Computed values

- MgO4W in P-1: r2SCANh magnetic moment 0.0 μB/atom
- Ba3Ir in Cmcm: r2SCAN, from the Fermi surface mean plasma frequency in r2SCAN 2.61 eV
- CeCl2O(0001) in P63/mmc: r2SCAN+rVV10 ionization potential 8.2 eV
- Tl4Al3Ge3O12F in P-43n, (211) surface: r2SCAN (remark: may be polar) surface energy 1.0 J/m2
- Cs4HgGa2GeTe8 in Cc: HSE06 calculated least direct gap 0.92 eV, calculated band gap with spin-orbit coupling 0.80 eV
- NNi3 in R-3c: PBEsol volume 10 Å³/atom
- CrO6Pb3 in P-1: r2SCAN with the gap of HSE06, with independent particles film's extinction coefficient k at 193 nm 1.19, film's refractive index n at 193 nm 2.35
- Nb2B in Cmcm, spin-orbit: if heavy: linear response in r2SCAN electron-phonon coupling λ 0.42
- O4SbSc in I41md: Boltzmann equation in r2SCAN share of the lattice thermal conductivity that is tunnelling between modes at 300 K by the Boltzmann equation in r2SCAN 2.04 %, ratio of the best direction's lattice thermal conductivity to the worst's at 300 K by the Boltzmann equation in r2SCAN 1.20, lattice thermal conductivity in its worst direction at 300 K by the Boltzmann equation in r2SCAN 18.39 W/(m K), mean width of the phonons, as a share of their frequency, at 300 K by the Boltzmann equation in r2SCAN 1.09 %, mean lattice thermal conductivity at 300 K by the Boltzmann equation in r2SCAN 19.61 W/(m K)
- Sn2SeS in Pmn21, (001) surface: r2SCAN surface energy 0.2 J/m2
- CuSiY in P63/mmc, gap: HSE06: an index that was given by hand (remark: with an index that was given by hand) mask's difference in best focus between two pitches 12.5 nm, thickness for an optical density of 3 at 193 nm 55 nm, contrast of the mask's dense lines 92.6 %, film's refractive index n at 193 nm 1.09, film's extinction coefficient k at 193 nm 2.05
- AgCu3P8 in P21: PBEsol bulk modulus 98 GPa
- AlAs2BrRb2Zn in P3m1: r2SCAN lattice thermal conductivity along a at 300 K by the Boltzmann equation in r2SCAN 2.18 W/(m K), lattice thermal conductivity along b at 300 K by the Boltzmann equation in r2SCAN 2.18 W/(m K), lattice thermal conductivity along c at 300 K by the Boltzmann equation in r2SCAN 0.98 W/(m K), free path beyond which half of the heat is carried at 300 K by the Boltzmann equation in r2SCAN 8.7 nm, mean lattice thermal conductivity with one isotope of each element at 300 K by the Boltzmann equation in r2SCAN 1.80 W/(m K), share of the heat-carrying phonons' scattering that is by four-phonon collisions in r2SCAN at 300 K 14 %
- Bi2MgO9PbTi2 in P1: HSEsol calculated least direct gap 4.09 eV, calculated band gap with spin-orbit coupling 2.98 eV, density 7.54 g/cm³
- AlBaGa3N6Th(010) in P1: PBEsol surface energy 1.2 J/m2
- B2Pu in P6/mmm: r2SCAN magnetic moment 0.0 μB/atom